{"compound": "LaYTa2O8", "space_group": "P2", "method": "MACE-MPA-0 (machine-learned potential)", "bulk elastic modulus [GPa]": 128}
{"compound": "CaPd2Si2", "space_group": "I4/mmm", "method": "DFT-PBE", "ρλ figure of merit for c-axis transport [10⁻¹⁶ Ω m²]": 11.74}
{"compound": "WMo2N3", "space_group": "P63/mmc", "system": "pressure: 7.5 GPa", "method": "DFT-PBEsol", "DOS near E_F (about ±0.4 eV) [states/eV per atom]": 0.440}
{"compound": "Sc2InGaSiO8", "space_group": "Cm", "method": "DFT-r2SCAN", "effective mass of electrons [m_e]": 0.50}
{"compound": "LaAlTe3", "space_group": "P3m1", "method": "r2SCAN+D3(BJ)", "VRH shear modulus G [GPa]": 13.71, "VRH Young's modulus [GPa]": 35.04, "c11 [GPa]": 55.34, "c12 [GPa]": 21.08, "c13 [GPa]": 13.90}
{"compound": "fcc Co", "system": "AFM, alternating (001) planes", "method": "DFT-PBE", "remark": "doubtful: it includes the strain energy of another functional's geometry", "relative energy (reference: run with ferromagnetic initial moments) [meV per Co atom]": 181.5}
{"compound": "MoAl", "space_group": "Cmmm", "method": "rev-vdW-DF2", "volume per atom [Å³ per atom]": 15.3}
{"compound": "CuSn3O4", "space_group": "P4mm", "method": "rev-vdW-DF2", "DOS near E_F (about ±0.2 eV) [states/eV per atom]": 0.223}